crystal	space group	system	theory	remark	result
ferroelectric LiNbO3	R3c	-	PBE	doubtful	mean electron effective mass 1.42 electron masses
In4P2SbAs	P-4m2	1 + 1 superlattice	PET-OMat-S (machine-learned potential)	-	formation energy -0.17 eV per atom
ZnCdS2	Pmmm	3 + 3 superlattice	PET-MAD-S 1.6 (machine-learned potential)	-	volume 18.2 Å³ per atom
CoNiSi2Ge2	R-3m	4 + 4 superlattice	MACE-MPA-0 (machine-learned potential)	-	elastic constant C44 48.36 GPa; Poisson's ratio (Hill average) 0.349; longitudinal speed of sound in a polycrystal 5.899 km/s; transverse speed of sound in a polycrystal 2.842 km/s; elastic Debye temperature 391.8 K
InS	-	sheet, two layers, parallel, S over S	vdW-DF-cx	-	electron affinity 4.49 eV
WO2	-	sheet	PBE	doubtful: it includes the strain energy of another functional's geometry	formation energy -1.97 eV per atom
ZrAsBr	-	sheet	r²SCAN	-	theoretical band gap 1.97 eV
Cr2Se2Te	-	sheet, two layers, turned 180°, Te over Cr	LDA+U	-	net magnetic moment 1.25 μB per atom
monoclinic Be4IBr6Cl	Pm, monoclinic	2 + 2 superlattice	PET-OMat-S+D3(BJ) (machine-learned potential)	-	formation energy -1.23 eV per atom
MoTe2	-	sheet, two layers, turned 180°, Te over a hollow	LDA	-	ionization potential 5.16 eV
Bi2Se3	-	sheet, two layers, turned 180°, Se over Bi	HSE06	-	ionization potential 5.90 eV
SiGeO4	F-43m	1 + 1 superlattice	rigid-ion Morse (force field)	-	volume 18.9 Å³ per atom
BeSiCS	-	sheet, two layers, parallel, S over S	PBEsol+D3(BJ)	doubtful	work function 4.61 eV
orthorhombic Mg3Zn3S2Se4	Pmn2_1, orthorhombic	2 + 2 superlattice	PET-OMat-S (machine-learned potential)	-	shear modulus (Hill average) 21.74 GPa; Young's modulus (Hill average) 57.38 GPa; Poisson's ratio (Hill average) 0.320; longitudinal speed of sound in a polycrystal 4.680 km/s; transverse speed of sound in a polycrystal 2.410 km/s; elastic Debye temperature 278.6 K
Au2CuIn	Pmmm	-	MACE-MPA-0 (machine-learned potential)	-	formation energy -0.08 eV per atom
SbGaSe2S	-	sheet, two layers, parallel, Se over S	PBE+D3(BJ)	-	binding energy of the two layers 0.225 J/m²
hexagonal Zr3O	P6_322, hexagonal	-	PBEsol	-	formation energy -1.49 eV per atom
Sn2S2SeTe	Pm	-	SevenNet-l3i5 (machine-learned potential)	doubtful: it relaxed to a cell whose proportions differ from the given one's by over 8%	shear modulus (Hill average) 6.02 GPa; Young's modulus (Hill average) 16.16 GPa; highest zone-centre vibration of the computed cell 286.5 cm⁻¹
WS2	-	sheet, two layers, turned 180°, S over a hollow	revPBE	-	ionization potential 5.19 eV
MoS2	-	sheet, two layers, turned 180°, S over S	LAK	-	ionization potential 5.89 eV
Ni2SeS	R3m	1 + 1 superlattice	r²SCAN	-	formation energy -0.40 eV per atom
orthorhombic InGaPSb	Pmm2, orthorhombic	-	PBE	-	volume 28.1 Å³ per atom
Ga2SeS	-	sheet	r2SCAN+D3(BJ)	-	theoretical smallest direct gap 2.866 eV
PtPdTe2SeS	Pm	1 + 1 superlattice	PBE+D3(BJ)	-	mean distance from Se to its 3 nearest neighbours 2.608 Å; mean distance from S to its 3 nearest neighbours 2.478 Å
cubic MnCoAs	F-43m, cubic	-	PET-OMat-S (machine-learned potential)	-	formation energy -0.22 eV per atom
TiTe2	-	sheet, two layers, parallel, Te over Te	PBE+D3(BJ)	-	density of states within about 0.2 eV of the Fermi level 0.490 states/eV per atom; binding energy of the two layers 0.352 J/m²
hexagonal PdAu	P-6m2, hexagonal	-	PBEsol	-	formation energy -0.03 eV per atom
hexagonal WSiC2	P6_3mc, hexagonal	-	LDA	-	formation energy 0.30 eV per atom
rhombohedral MoTeSe	R3m, rhombohedral	-	r2SCAN+rVV10	doubtful: it includes the strain energy of another functional's geometry	formation energy -0.49 eV per atom
Sr2Pd4As2SbP	P4mm	1 + 1 superlattice	MACE-MPA-0 (machine-learned potential)	-	volume 20.7 Å³ per atom
tetragonal ScAlN2	P4/mmm, tetragonal	-	vdW-DF-cx	-	volume 10.1 Å³ per atom
rhombohedral SnPbZrRuO6	R3m, rhombohedral	2 + 2 superlattice	LDA	-	net magnetic moment 0.20 μB per atom